First-principles data

DFT (PBEsol) predicts that hexagonal Sn2GaY6 (P-62m, No. 189) (remark: without LO-TO splitting) has a highest-frequency Γ mode without LO–TO splitting of 182 cm-1. DFT (PBEsol) gives TiRhPtAu (I-4m2) (remark: without LO-TO splitting) a highest-frequency Γ mode without LO–TO splitting of 214 cm-1. PET-OMat-S (machine-learned potential) predicts that tetragonal ReLaK2N4 (I-4, No. 82) (remark: doubtful: it relaxed to a cell whose proportions differ from the given one's by over 8%; without LO-TO splitting) has a highest-frequency Γ mode without LO–TO splitting of 943 cm-1. DFT (PBEsol) gives orthorhombic AlRu2LaO6 (Pmn2_1, No. 31) (remark: without LO-TO splitting) a highest-frequency Γ mode without LO–TO splitting of 704 cm-1.